First-principles data

With HSE06+SOC, we obtain for electron carriers in rhombohedral BN a thermopower at 900 K for a doping level of 1e+18 cm⁻³ of -703 uV/K, a thermopower at 900 K for a doping level of 1e+19 cm⁻³ of -505 uV/K, a thermopower at 900 K for a doping level of 1e+20 cm⁻³ of -309 uV/K and a thermopower at 900 K for a doping level of 1e+21 cm⁻³ of -137 uV/K. Calculations on holes in ZnS (space group P3m1) with r2SCAN+SOC yield a thermopower at 900 K for a doping level of 1e+18 cm⁻³ of 723 uV/K, a thermopower at 900 K for a doping level of 1e+19 cm⁻³ of 525 uV/K, a thermopower at 900 K for a doping level of 1e+20 cm⁻³ of 330 uV/K and a thermopower at 900 K for a doping level of 1e+21 cm⁻³ of 151 uV/K. Calculations on electron carriers in ZnSe2O5 (space group Pbcn) with HSE06+SOC yield a thermopower at 900 K for a doping level of 1e+18 cm⁻³ of -688 uV/K, a thermopower at 900 K for a doping level of 1e+19 cm⁻³ of -490 uV/K, a thermopower at 900 K for a doping level of 1e+20 cm⁻³ of -294 uV/K and a thermopower at 900 K for a doping level of 1e+21 cm⁻³ of -121 uV/K. With r2SCAN+SOC, we obtain for hole carriers in defect chalcopyrite HgAl2Se4 a thermopower at 900 K for a doping level of 1e+18 cm⁻³ of 808 uV/K, a thermopower at 900 K for a doping level of 1e+19 cm⁻³ of 610 uV/K, a thermopower at 900 K for a doping level of 1e+20 cm⁻³ of 412 uV/K and a thermopower at 900 K for a doping level of 1e+21 cm⁻³ of 218 uV/K. With HSE, we obtain for hole carriers in Sb8Se9S3 (space group P-1) a thermopower at 900 K for a doping level of 1e+18 cm⁻³ of 712 uV/K, a thermopower at 900 K for a doping level of 1e+19 cm⁻³ of 517 uV/K, a thermopower at 900 K for a doping level of 1e+20 cm⁻³ of 320 uV/K and a thermopower at 900 K for a doping level of 1e+21 cm⁻³ of 133 uV/K. Calculations on electrons in delafossite CuTaN2 (space group R-3m) with r2SCAN+SOC (remark: The undoped crystal's own electrons and holes change the coefficient by 10 μV/K or more up to 10¹⁸ per cm³ at 600 K and up to 10¹⁹ at 900 K, and the second set's often at heavier doping and lower temperature too. Those values hang on the gap, and on giving electrons and holes the same relaxation time. r2SCAN usually makes a gap too narrow. HSE06 gives these bands a gap of 1.45 eV) yield a thermopower at 900 K for a doping level of 1e+18 cm⁻³ of -223 uV/K, a thermopower at 900 K for a doping level of 1e+19 cm⁻³ of -480 uV/K, a thermopower at 900 K for a doping level of 1e+20 cm⁻³ of -322 uV/K and a thermopower at 900 K for a doping level of 1e+21 cm⁻³ of -139 uV/K. With HSE06+SOC, we obtain for electron carriers in Ca2HfO4 (space group Pbam) a thermopower at 900 K for a doping level of 1e+18 cm⁻³ of -599 uV/K, a thermopower at 900 K for a doping level of 1e+19 cm⁻³ of -402 uV/K, a thermopower at 900 K for a doping level of 1e+20 cm⁻³ of -213 uV/K and a thermopower at 900 K for a doping level of 1e+21 cm⁻³ of -78 uV/K. With HSE, we obtain for electron carriers in alpha-NdB3O6 a thermopower at 900 K for a doping level of 1e+18 cm⁻³ of -794 uV/K, a thermopower at 900 K for a doping level of 1e+19 cm⁻³ of -596 uV/K, a thermopower at 900 K for a doping level of 1e+20 cm⁻³ of -398 uV/K and a thermopower at 900 K for a doping level of 1e+21 cm⁻³ of -198 uV/K. With r2SCAN+SOC, we obtain for electron carriers in KCa4(BO3)3 (space group Ama2) a thermopower at 900 K for a doping level of 1e+18 cm⁻³ of -585 uV/K, a thermopower at 900 K for a doping level of 1e+19 cm⁻³ of -389 uV/K, a thermopower at 900 K for a doping level of 1e+20 cm⁻³ of -208 uV/K and a thermopower at 900 K for a doping level of 1e+21 cm⁻³ of -85 uV/K. With HSE06+SOC, we obtain for electron carriers in Sr2ZnAs2 (space group Cmc21) a thermopower at 900 K for a doping level of 1e+18 cm⁻³ of -458 uV/K, a thermopower at 900 K for a doping level of 1e+19 cm⁻³ of -274 uV/K and a thermopower at 900 K for a doping level of 1e+20 cm⁻³ of -146 uV/K. Calculations on electron carriers in Mg2HgS3 (space group Fdd2) with r2SCAN+SOC yield a thermopower at 900 K for a doping level of 1e+18 cm⁻³ of -473 uV/K, a thermopower at 900 K for a doping level of 1e+19 cm⁻³ of -279 uV/K and a thermopower at 900 K for a doping level of 1e+20 cm⁻³ of -114 uV/K. Calculations on electrons in spinel MgGa2O4 (space group Fd-3m) with r2SCAN+SOC yield a thermopower at 900 K for a doping level of 1e+18 cm⁻³ of -486 uV/K, a thermopower at 900 K for a doping level of 1e+19 cm⁻³ of -290 uV/K and a thermopower at 900 K for a doping level of 1e+20 cm⁻³ of -119 uV/K.